Calculated properties

Q: What does r²SCAN give for ordered Cd0.25Hg0.25Zn0.5S [I-42m] (at the lattice parameters of MgHgZn2S4)?
A: The static permittivity is 10.7.

Q: What does PBEsol give for ordered Hg0.25Zn0.75S0.5Se0.5 [Pmm2] (remark: doubtful)?
A: The static permittivity is 13.3.

Experiment gives unstrained ZnSe (F-43m) a static permittivity of 9.1 (unclamped).
Q: What does PBEsol give for zinc blende ZnSe (uniaxial [001] strain of -1.5%) (remark: doubtful)?
A: The static permittivity is 10.3.

Task: estimate the r²SCAN result for RaCaSe2 (radium calcium selenide) [R-3m].
Answer: static permittivity 12.2

Q: What does PBEsol give for ordered Ga0.4Al0.6As [Cm] (remark: doubtful)?
A: The static permittivity is 13.0.

Q: What does r²SCAN give for Sr2H3Br [P-3m1]?
A: The static permittivity is 10.6.

Q: What does r2SCAN+D3(BJ) give for ordered Si0.5Ge0.5Se2O6 [P-1]?
A: The static permittivity is 7.3.

Q: What does r²SCAN give for Sn6SiO8 [F-43m]?
A: The static permittivity is 14.3.